{"compound": "a Si vacancy near the interface of HfSiO4 on Si(001)", "system": "1.8 Å into the Si from interface 1, the upper (001) face of Si against HfSiO4, at a site bonded to 4 Si, Fermi level at the VBM of Si, against Si", "method": "DFT (r2SCAN)", "remark": "one site in one model; the defect moves or rebonds away from this site; includes a wider rearrangement of the stack; not checked against measurements", "formation energy of the defect with charge q = 0 [eV]": 2.92}
{"compound": "corundum (Al₂O₃)", "system": "substitutional Y impurity at the Al site adjacent to a substitutional N impurity at the O site (Y_Al–N_O), charge 0, spin 1/2, about C1 symmetry, nucleus: O with 4 Al at 1.86 to 1.97 Å, 2.62 Å from the atom with the most spin", "method": "hybrid DFT (HSE06)", "smallest-magnitude principal value of the ¹⁷O hyperfine tensor [MHz]": -3.49, "¹⁷O A-tensor eigenvalue of intermediate magnitude [MHz]": -3.51, "¹⁷O principal hyperfine coupling constant (largest in magnitude) [MHz]": -20.9, "core contribution to the ¹⁷O Fermi contact term [MHz]": 4.46}
{"compound": "(101) surface of α-cristobalite SiO₂ bearing 2.4 trimethylsiloxy and 2.4 OH groups per square nanometer", "system": "N atom (in a molecule with no bond to the surface; bonded to 2 C and Zr; one of 4 alike) of intact adsorbed Zr(NEtMe)4, adsorption density 0.61 nm⁻²", "method": "r2SCAN+rVV10", "remark": "one of several forms of this termination", "d_N-C [angstrom]": 1.45, "d_N-Zr [angstrom]": 2.08, "height h above the top non-H atom of the adsorbate-free slab [angstrom]": 0.7}
{"compound": "amorphous InGaZnO4 (cooled at 3 K/ps)", "system": "O atom (bonded to 1 Ga and 3 Zn; to 2 Ga and 2 Zn without the defect; 2.49 Å from the defect) at an O vacancy with one H 3.4 Å away (charge -1; as H on metal; the missing O was bonded to 2 Ga and 2 Zn; the metals nearest to the vacant site are Zn at 1.3 Å, Zn at 1.6 Å, Ga at 2.3 Å, In at 2.8 Å and Ga at 3.2 Å)", "method": "HSE06 on r2SCAN geometries", "remark": "such values missed their lab check; a learned potential made the glass; it may ionize in a larger cell; metals trap two of the electrons, and in HSE06 such forms are almost never as stable as charge +1", "C_Q(¹⁷O) [MHz]": 3.51}
{"compound": "H interstitial near the m-ZrO₂(001)/a-SiO₂ interface", "system": "host a-SiO₂, depth from interface 2: 6.8 Å, bonded neighbors: 1 O at q = +1, 1 Si at q = -1", "method": "TASK", "remark": "one site in one model; its depth differs with its charge; the same calculation in HSE06 missed its lab check", "effective U for charge state 0 [eV]": -1.00}
{"compound": "HF₂⁻-induced Si-H bond rupture in the Si(GeH₃)₃-H cluster of SiGe, with NH₄⁺, in water", "system": "associative reaction path, 1 M etchant as a preformed complex, 3 added explicit waters", "method": "LC-ωPBE-D3(BJ)/SMD//B3LYP-D4", "remark": "this method missed its lab check", "Gibbs free energy barrier at 25 °C (largest rise from the reactants or any preceding minimum) [kJ mol⁻¹]": 91.7, "log10(k_Eyring/s⁻¹) per bond at 25 °C with 1 mol/L pre-associated etchant": -3.3}
{"compound": "dissociation of adsorbed HCOOH to adsorbed COOH and H on Ru(101̄5) with 1.8 preadsorbed acetylacetonate ligands per nm²", "system": "1.69 nm² cell, acac: acetylacetonate", "method": "optB88-vdW//rev-vdW-DF2", "remark": "the same calculation in rev-vdW-DF2 missed its lab check on clean surfaces' barriers; the clean surface was searched harder than the layer; the saddle is mainly another motion than the bond's breaking; the clean surface's value is doubtful; the clean surface's cell may differ in width", "ΔE_TS relative to the clean surface (gas-phase reference for both) [eV]": -0.16}
{"compound": "surface reaction CH₃CNCH₃* → CH₃CNCH₂* + H* over θ-CuAl₂(101) (Al/Cu termination)", "method": "harmonic transition-state theory on optB88-vdW//rev-vdW-DF2", "remark": "the same calculation in rev-vdW-DF2 missed its lab check on barriers", "log10(k_1/s⁻¹), forward step, T = 200 °C": 2.6, "log10(k_1/s⁻¹), forward step, T = 300 °C": 4.3, "log10(k_1/s⁻¹), forward step, T = 400 °C": 5.4, "log10 of the reverse rate coefficient in s⁻¹ per surface site at 300 °C, for unit coverages of the reacting species": 7.9}